DFT results

Bi2SnHf6 in P-62m, hexagonal / mBEEF / electronic density of states near the Fermi level (within about 0.2 eV): 0.419 states/eV per atom
Sc2OS2 in P4/nmm, +3.6% biaxial strain in the (001) plane / HSEsol / calculated min. direct gap: 0.991 eV
C6H4INO in P21, monoclinic / r2SCAN+D3(BJ) / ΔHf: 0.0 eV atom⁻¹
21R-SiC in R3m, rhombohedral, pressure: 2 GPa / r2SCAN / hole effective mass (harmonic mean over directions): 0.605 m_e [measured: SiC (6H, P63mc): hole mass 1 m_e (p-type, Hall measurements)]
ordered Cs0.5K0.25Rb0.25Mg0.5Cd0.5Sb in Fmm2, orthorhombic, ε_[100] = -1.2%, uniaxial / LDA / calculated min. direct gap: 0.246 eV
ordered SrS0.8Se0.2 in C2/m, monoclinic / HSE06 / calculated band gap: 3.3 eV
SnCa3F2 in Cmcm, orthorhombic, pressure: 1 GPa / HSE06 (remark: doubtful) / hole effective mass (harmonic mean over directions): 1.673 m_e
PbCN2 in P63/mmc, hexagonal / r2SCAN0 / calculated min. direct gap: 3.810 eV
CoPtIr2Ge2Si6 in Pm, -2% biaxial strain in the (001) plane / HISS+SOC / calculated band gap: 0.0 eV
Zn2Hg2SSe2Te in Amm2 / MACE-MPA-0 (machine-learned potential) / ΔHf: -0.4 eV atom⁻¹
SrS3 in Aea2 / PBEsol / cell volume per atom: 24 A^3/atom
ordered Cd0.6Zn0.4Se in I-4m2, tetragonal / PET-OMAD-S (machine-learned potential) / elastic modulus C44: 27.32 GPa / Poisson's ratio from the Hill-averaged bulk and shear moduli: 0.340 / longitudinal sound speed in the polycrystalline material: 3.817 km/s / polycrystalline shear wave velocity: 1.880 km/s / Debye temperature ΘD from the average sound velocity: 212.9 K
PtIn2CuO6 in R3, rhombohedral, same cell size and shape as CuBi2PtO6 / PBEsol / avg. NN distance rNN: 2.083 Å / mean distance d_avg of the 6 nearest atoms from the In site: 2.252 Å
GeClBr in C2/m, monoclinic, pressure: 2 GPa / LDA (remark: doubtful) / hole effective mass (harmonic mean over directions): 1.325 m_e
B5N4Sb in Imm2 / PBEsol / cell volume per atom: 8 A^3/atom
Cu2GdP2 in I4/mmm, tetragonal / PBEsol+SOC / electronic density of states near the Fermi level (within about 0.2 eV): 0.353 states/eV per atom / maximum local spin moment: 6.688 μ_B / largest magnitude of the atomic orbital moment μL: 0.070 μ_B